DFT results

formula & symmetry & functional & result & lab value \\
\hline
MgNi2Si & Fm-3m, no. 225 & r2SCAN & mass density 6.00 g/cm3; ΔE vs. competing phases 139 meV/atom; cohesive energy of the solid 4.29 eV atom⁻¹; N(E_F) 0.47 per eV per atom & - \\
VSbO4 & P2_1/m, no. 11 & r²SCAN+D4 & mass density 4.21 g/cm3; ΔE vs. competing phases 35 meV/atom & VSbO4 (P42/mnm): density = 5.98 g/cm³ \\
YCuOSe & P4/nmm & a calculation of effective masses (r²SCAN on LDA's structure, without spin-orbit coupling) & m_h* along the lightest direction 0.60 m_e; hole effective mass in the heaviest direction 2.14 m_e; m*_DOS,h 2.16 m_e; energy separation to the next band at the valence band maximum 0.00 eV; minimum energy spacing between the highest and second-highest valence bands near the band edge 0.00 eV; larger of the average electron and hole effective masses 0.79 m_e & - \\
InTeI & P6_3mc, no. 186 & r²SCAN+rVV10 & mass density 5.15 g/cm3; ΔE vs. competing phases 24 meV/atom; cohesive energy of the solid 2.71 eV atom⁻¹ & InTeI (monoclinic, P21/c): density = 5.07 g/cm³ (experimental density, not X-ray) \\
BSeBr & Pnma, no. 62 & HSE06 & theoretical bandgap 2.85 eV & - \\
Hf2Si & I4/mcm, no. 140 & r2SCAN & net spin moment 0.00 Bohr magnetons per atom & - \\
Ag2SrSiSe4 & I222 & r²SCAN+rVV10 & volume 24.6 A^3/atom & - \\
Na3Al2As3 & Pmmn & HSE06 & theoretical bandgap 1.00 eV & - \\